| formula | case | theory | remark | mean cation–O bond length for 2-coordinate O on the positively polarized surface [Å] | average q_Bader of O bound to 2 cations (P+ face) [e] | mean cation–O bond length for 3-coordinate O on the positively polarized surface [Å] | average q_Bader of O bound to 3 cations (P+ face) [e] | mean cation–O bond length for 4-coordinate O on the positively polarized surface [Å] | average q_Bader of O bound to 4 cations (P+ face) [e] |
|---|---|---|---|---|---|---|---|---|---|
| a free-standing (011) film of 8 cation layers cut from polar orthorhombic (Pca21) HfO2 | polar axis c, 1×2 cell, with 1 × (OH⁻ added on the positive face and H⁺ added on the negative face) per 74 Å² cell | r2SCAN+rVV10 | not checked against measurements | 1.99 | -1.27 | 2.11 | -1.30 | 2.18 | -1.35 |